First-principles data

[r2SCAN+rVV10] Hf3SiO in Cmcm, (130) surface: work function = 3.87 eV
[r2SCAN] Zr4AlN2 in P63/mmc, (10-11) surface: work function = 3.64 eV
[r2SCAN] (11-22) D8₈ Mn5Si3 surface: work function = 4.27 eV
[r2SCAN+rVV10] (10-10) hexagonal Ti4SnC3 surface in P6_3/mmc, no. 194: work function = 3.96 eV
[r2SCAN] (130) orthorhombic Mg3RhSn surface in Cmcm, no. 63: work function = 3.87 eV
[r2SCAN+rVV10] (20-21) hexagonal Sc3PdAl3Si2 surface in P-62m, no. 189: work function = 4.20 eV
[r2SCAN] Hf2Be2Tl in P4/mbm, (301) surface: work function = 3.93 eV
[r2SCAN] FeNi3Be2 in P4/mmm, (110) surface: work function = 4.85 eV
[r2SCAN+rVV10] (210) antiperovskite Y3InC surface: work function = 3.08 eV
[r2SCAN] (01-11) delta-Ni2Al3 surface, spin-restricted: work function = 4.42 eV
[r2SCAN] (112) tetragonal YAu2 surface in I4/mmm, no. 139: work function = 3.26 eV
[r2SCAN] (112) tetragonal Fe6GeSi surface in P4/mmm, no. 123: work function = 4.62 eV
[r2SCAN] (101) orthorhombic Mg3Mn4Si4 surface in Immm, no. 71: work function = 3.92 eV
[r2SCAN] (10-17) rhombohedral PdAu6 surface in R-3m, no. 166: work function = 5.16 eV
[r2SCAN+rVV10] Sb3Te2Se2 in C2/m, (10-1) surface: work function = 4.07 eV
[r2SCAN] (111) orthorhombic Sc2NiSi3 surface in Fmmm, no. 69, spin-restricted: work function = 4.31 eV
[r2SCAN] YPd4Si2 in P42/mnm, (211) surface: work function = 4.33 eV
[r2SCAN] (01-12) rhombohedral Ag7In6 surface in R-3m, no. 166: work function = 4.25 eV
[r2SCAN+rVV10] (221) cubic TiMoRe2 surface in Fm-3m, no. 225: work function = 4.33 eV
[r2SCAN] (321) cubic Ti3Pt surface in Pm-3n, no. 223: work function = 3.60 eV
[r2SCAN] (011) triclinic Sr13Ir2 surface in P-1, no. 2: work function = 2.52 eV
[r2SCAN] (11-1) monoclinic BaRu3O9 surface in P2_1/m, no. 11: work function = 5.80 eV
[r2SCAN+rVV10] Ni3B in Pnma, (301) surface, no spin: work function = 5.08 eV
[r2SCAN+rVV10] Ta4N5 in I4/m, (100) surface: work function = 3.81 eV
[r2SCAN] (112) orthorhombic ScIrAl surface in Pnma, no. 62: work function = 3.94 eV
[r2SCAN] Dy3Co3Cu in Cmcm, (001) surface: work function = 3.56 eV
[r2SCAN+rVV10] V2C in P-3m1, (01-11) surface: work function = 4.78 eV
[r2SCAN] (110) orthorhombic ScMnPt2 surface in Pmmm, no. 47: work function = 4.20 eV
[r2SCAN+rVV10] (10-12) hexagonal HfBe2 surface in P6/mmm, no. 191: work function = 4.05 eV
[r2SCAN] MgZr2Ga2 in P4/mbm, (210) surface: work function = 4.26 eV
[r2SCAN] (3-2-12) rhombohedral Mn4Co3 surface in R-3, no. 148: work function = 4.51 eV
[r2SCAN] (111) orthorhombic Ni5InAl2 surface in Cmmm, no. 65, spin-restricted: work function = 4.55 eV